DFT results

Task: estimate the hybrid DFT (HSE06) result for RuAl3 (P-3m1).
Answer: mean density of states in a window of roughly ±0.2 eV centred on E$_F$ 0.384 states/eV per atom

Task: estimate the DFT-PBEsol result for NbRh$_4$Al$_5$ (P4/mmm) (on the lattice of NbNi4Al5).
Answer: mean density of states in a window of roughly ±0.2 eV centred on E$_F$ 0.279 states/eV per atom

Q: What does hybrid DFT (HSE06) give for Ga$_2$Al$_2$N$_3$P (P3m1) (+1.6% uniaxial strain along [1-100])?
A: The mean density of states in a window of roughly ±0.2 eV centred on E$_F$ is 0.027 states/eV per atom.

Task: estimate the DFT (LDA) result for RbMoTeO6 (P312).
Answer: mean density of states in a window of roughly ±0.2 eV centred on E$_F$ 0.214 states/eV per atom